With r²SCAN+rVV10, we obtain for CsAgCdTe2 (space group I-4m2, No. 119) a band gap pressure coefficient of 82.3 meV/GPa, a calculated derivative of the band gap with respect to ln V of -2.08 eV, a calculated volume deformation potential of the minimum direct band gap of -2.08 eV and a B of 25.2 GPa.

With DFT-r2SCAN, we obtain for ZrPtSn (space group P63mc, No. 186) an average Bader volume per Zr atom of 15.0 Å3, an average Bader volume per Pt atom of 25.6 Å3 and an average Bader volume per Sn atom of 21.1 Å3.

With r²SCAN+rVV10 shifted to the HSE06 gap, we obtain for NaCa2YBr8 (space group P2/m, No. 10) a n (λ = 589 nm, E at 35° to c) of 1.82, a refractive index at 589 nm for light polarized at 35° to a of 1.83 and a refractive index n along [010] at λ = 589 nm of 1.84.

With DFT-r2SCAN, we obtain for Ca2Au6Ga (space group P-3m1, No. 164) an ε2 at 3 eV excluding the intraband (Drude) term of 4.9 and an ε2 at 5 eV excluding the intraband (Drude) term of 5.7.